Computed values

With ωB97M-V//ωB97X-D3(BJ), we obtain for gas-phase fragmentation of the SiHF2Br⁻ anion to SiF2Br⁻ and atomic hydrogen (remark: not checked against measurements) a dissociation energy D_0 of 1.29 eV.
Calculations on RhCl3⁺ → Cl⁺ + RhCl2 in the gas phase with ωB97M-V//ωB97X-D3(BJ) (remark: not checked against measurements; a ground state's spin is unsure) yield a dissociation energy D_0 of 4.62 eV.
Calculations on CH2CHO⁺(g) dissociating from its rearranged geometry to C2H3(g) and O⁺(g) (parent molecule: vinoxy radical) with ωB97M-V//ωB97X-D3(BJ) (remark: not checked against measurements; unsure, as CCSD(T) disagrees) yield a dissociation energy D_0 of 10.26 eV.
Calculations on the gas-phase dissociation TaCl5(PH3)⁺ (in loosely held pieces) → TaCl4(PH3) + Cl⁺ with ωB97M-V//ωB97X-D3(BJ) (remark: not checked against measurements; DFT may falsely share the charge between the ion's pieces) yield a dissociation energy D_0 of 7.12 eV.